bare Pt(111), reaction RuO4 → RuO3* + O* (dissociative adsorption), 1.07 nm² cell by RPBE//r2SCAN+rVV10 (remark: not checked against measurements; its electronic state is in doubt) → ΔE_rxn from the separated reactants to the product -0.08 eV, reaction energy at the most stable site found, from separated reactants to product -0.41 eV
the aqueous cleavage of the Si-O bond of SiF2-O in the ring SiF2O(SiH2O)2 (a cluster model of strained SiO2) by water (helped by H3PO4), 3 further explicit waters, etchant at 1 mol/L, associative path by LC-ωPBE-D3(BJ)/SMD//B3LYP-D4 (remark: this method missed its lab check) → ΔG‡ at 25 °C (maximum rise in G from the reactants or any prior minimum) 50.8 kJ mol⁻¹, common logarithm of the transition-state theory (TST) rate per bond per second in 1 molar etchant at 25 °C 3.9
PbCl⁻ + O dissociation channel of electron attachment to an isolated PbOCl molecule by r2SCAN-D4//ωB97X-D3(BJ) (remark: not checked against measurements) → thermodynamic threshold (T = 0 K) 1.53 eV
atomic H adsorbed on Al/Sc-terminated Al3Sc(111) precovered with 10.3 H per nm², 1.16 nm² cell by rev-vdW-DF2 → net adsorbate charge (Bader partitioning of the electron density) -0.83 e, adsorption-induced work function change 0.09 eV, largest harmonic frequency of the adsorbed species 1032 cm⁻¹
a regular As-As bond near the interface of Al2O3 on As-terminated In0.5Ga0.5As(001), 1.2 Å into the In0.5Ga0.5As from interface 1, the upper As-terminated (001) face of In0.5Ga0.5As against Al2O3, total charge 0, reaction: among the atoms of As-As + H2O, a step that breaks As-Al and O-H and forms As-H by HISS (remark: one path at one site in one model; not checked against measurements) → reaction energy, ΔE -0.52 eV
O-precovered Ru(0001) (0.25 ML, hcp sites, 2×2), C atom (in C14H17Ru; bonded to H, 2 C and Ru, and to Ru of the surface) of the adsorbed product of the step Ru(EtCp)2 → C14H17Ru* + H* (Ru(EtCp)2 dissociates at a C-H bond of an ethyl's CH3), adsorption density 0.99 nm⁻² by r2SCAN ΔSCF on r2SCAN+rVV10 geometries (remark: its lab check passed, but had no case like this; the product may have lower forms) → C 1s core-level binding energy (CLBE, Fermi-level reference, aligned to one measured peak) 284.42 eV
diamond cubic silicon (Fd-3m), Tl_{Si} defect, -1 charge state, 1 × 10²⁰ defects per cm³, excluding phonon scattering by free carriers by PBEsol (partly with r2SCAN force constants) + T-matrix and Boltzmann transport (remark: the same calculation in r2SCAN missed its lab check on dopants that give free carriers) → mean phonon-defect scattering rate at 1 THz (force-constant perturbation only) 0.041 ns⁻¹, mean phonon-defect scattering rate at 1.5 THz (force-constant perturbation only) 0.22 ns⁻¹, mean phonon-defect scattering rate at 2 THz (force-constant perturbation only) 0.91 ns⁻¹, mean phonon-defect scattering rate at 3 THz (force-constant perturbation only) 90 ns⁻¹, mean phonon-defect scattering rate at 4 THz (force-constant perturbation only) 92 ns⁻¹, mean phonon-defect scattering rate at 6 THz (force-constant perturbation only) 62 ns⁻¹
h-BN (P63/mmc), Sb on B's site by DD-RSH-CAM → r_min(Sb–N), charge state q = +2 1.86 Å, magnitude of the Sb displacement from its lattice site for defect charge +2 1.02 Å, r_min(Sb–N), charge state q = +1 1.91 Å, magnitude of the Sb displacement from its lattice site for defect charge +1 0.90 Å, r_min(Sb–N), charge state q = 0 1.95 Å, magnitude of the Sb displacement from its lattice site for defect charge 0 0.81 Å
substrate-free Hf0.5Zr0.5O2 film 8 cation layers thick, cut parallel to the (110) plane of the monoclinic P21/c crystal, alternating Hf/Zr layers, coverage of 5 H2O per 38 Å² surface cell on each side by one-shot HSE06 on r2SCAN+rVV10 orbitals and geometries (remark: not checked against measurements; some molecules are loosely bound and turn easily; sensitive to the arrangement of H; the k-mesh can miss a band edge) → higher of the two faces' vacuum levels minus the valence band edge energy 7.61 eV, ionization energy of the surface with the lower vacuum level 7.37 eV, EEA on the high-vacuum-level side of the film 1.91 eV, E_vac − E_CBM on the side where the vacuum level is lower 1.67 eV, calculated band gap (counting any surface states) 5.70 eV
amorphous Si3N4 with surface densities of 4.3 NH2 and 4.3 NH per nm², reaction N-H* + Ru(tmm)(CO)3 → N-Ru(CO)3(tmm·H)* (Ru(tmm)(CO)3 = tricarbonyl(trimethylenemethane)ruthenium) at a full inhibitor layer of trichloro(propyl)silane (bound by Si(nPr)Cl3 + H* → SiC3H7Cl2* + HCl; 2.6 per nm²), simulation cell cross-section 1.16 nm² by HSE06-D3(BJ)//r2SCAN+rVV10 (remark: not checked against measurements; a higher saddle may lie on the way; from a constrained structure, not a true saddle; its edge-sharing tetrahedra may be unusually reactive; one patch of a glass that a learned potential made; the slab has a lower form) → transition-state energy relative to the separated reactants 2.38 eV, ΔE‡ (from the adsorbed state) 3.03 eV, ETS(inhibited) − ETS(uninhibited), each at its best site 2.03 eV
Si(SiH3)2(OH)-SiH3 + OH⁻ + N(CH3)4⁺ (aqueous Si–Si cleavage, Si cluster model), 3 additional explicit water molecules, 1 M preassociated etchant, associative pathway by LC-ωPBE-D3(BJ)/SMD//B3LYP-D4 (remark: this method missed its lab check) → ΔG of the reactant complex vs. separated reactants (25 °C) -17.1 kJ mol⁻¹, free energy of the Si–O bond-forming transition state TS1 relative to the isolated reactants at 25 °C 36.2 kJ mol⁻¹, ΔG of the first intermediate (adduct) vs. separated reactants at 25 °C 15.1 kJ mol⁻¹, ΔG(separated reactants → TS2) for Si–Si bond cleavage at 25 °C 31.5 kJ mol⁻¹, Gibbs free energy of the second intermediate (bond cleaved, new group on the central atom) relative to the separated reactants at 25 °C 10.4 kJ mol⁻¹, G(TS3, H transfer) − G(isolated reactants) at 25 °C 9.8 kJ mol⁻¹
tetragonal molybdenum disilicide (MoSi2) (I4/mmm), vanadium atom occupying a molybdenum lattice site by r²SCAN → relaxation volume in a 225-site supercell -2.5 Å3, minimum interatomic distance between the defect atom and Si 2.56 Å, Bader net charge of the vanadium atom forming the defect 0.84 e
bare Rh(111) slab, F atom (bonded to 3 Rh of the surface) of the adsorbed product of the step MoF6 → MoF5* + F*, adsorption density 1.01 nm⁻² by RPBE ΔSCF on r2SCAN+rVV10 geometries (remark: its lab check passed, but had no case like this; the product may have lower forms) → F 1s core-level binding energy (CLBE, Fermi-level reference, aligned to one measured peak) 682.71 eV
substitutional B at the Si site 4.4 Å below the Co/Si-terminated CoSi(100) surface by BEEF-vdW on rescaled rev-vdW-DF2 geometries (remark: the same calculation in rev-vdW-DF2 missed its lab check on pure metals; the clean slab may be magnetic) → ΔE for host + BH3(g) → host with B in place of one Si + 3/2 H2(g) + Si(s) 0.65 eV
O vacancy in the vicinity of the a-Al2O3/a-ZrO2 interface, site with 1 Al and 2 Zr neighbors in amorphous Al2O3, 0.1 Å away from interface 1, electron chemical potential at the a-ZrO2 VBM, with respect to O2 molecules by HSE (remark: one site in one model; not checked against measurements) → E_f (q = -1) 10.91 eV, E_f (q = -2) 16.00 eV
the gas-phase ligand exchange TiF4 + AlCl3 → TiClF3 + AlCl2F by collision-limit rate theory on CCSD(T)//ωB97X-D3(BJ) (remark: not checked against measurements; no saddle was found, and the real rate may be far lower) → base-10 logarithm of an upper limit to the limiting high-pressure rate constant k∞ in cm³ molecule⁻¹ s⁻¹ at 100 °C -9.6, base-10 logarithm of an upper limit to the limiting high-pressure rate constant k∞ in cm³ molecule⁻¹ s⁻¹ at 200 °C -9.5, base-10 logarithm of an upper limit to the limiting high-pressure rate constant k∞ in cm³ molecule⁻¹ s⁻¹ at 300 °C -9.5, base-10 logarithm of an upper limit to the limiting high-pressure rate constant k∞ in cm³ molecule⁻¹ s⁻¹ at 400 °C -9.5